DFT results

Within HSE06 on r²SCAN+rVV10 geometries, wz-GaN with a cation-site Sc concentration of 16.7% ((0001) layer biaxially strained by +1%, one Ga₄₀Sc₈N₄₈ quasirandom cell, no configurational averaging) (remark: this method missed its lab check) is found to have a calculated bandgap energy (counting any defect levels) of 3.40 eV.
Ga/Nb-substituted CaTiO₃ in the perovskite structure (1 Ti-site Ga and 1 Ti-site Nb per 8 f.u.) (most stable configuration found, fully relaxed cell, P1 symmetry) was studied in HSE06 on r²SCAN+rVV10 geometries (remark: not checked against measurements), where its calculated bandgap energy equals 3.88 eV.
ZrO₂ in the tetragonal P42/nmc phase with 6.25% lutetium and 6.25% tantalum substitution on the cation sublattice (unstressed, disorder represented by a single Zr₂₈Lu₂Ta₂O₆₄ quasirandom cell) was studied in HSE06 hybrid DFT (remark: not checked against measurements), where its calculated bandgap energy (counting any defect levels) equals 5.57 eV.
polar orthorhombic Hf₀.₅Zr₀.₅O₂ (space group 29) with cation-site Mg at 3.12% and compensating O vacancies on 1.56% of the O sublattice ((111) layer under equibiaxial strain of -1%, one Zr₁₆Hf₁₅MgO₆₃ special quasi-random cell, domain-wall-free switching with interchange of spacer and polar sublayers) was studied in HSE06 on r²SCAN+rVV10 geometries, where its calculated bandgap energy (at the transition state) equals 5.48 eV.